Crystal  Case  Functional  Remark  Adsorbed-product state energy with respect to the isolated reactants [eV]  Energy of the separated products relative to the separated reactants [eV]
amorphous HfO2 film surface with an areal OH density of 6.7/nm²  reaction [C7H8N]* + HfCl4 → Cl* + [C7H8N]HfCl3 at a full inhibitor layer of p-toluidine (bound by toluidine + OH* → C7H8N* + H2O; 4.2 per nm²), 1.19 nm² supercell  ωB97M-V//r2SCAN+rVV10  not checked against measurements; one patch of a glass that a learned potential made  -0.25  0.76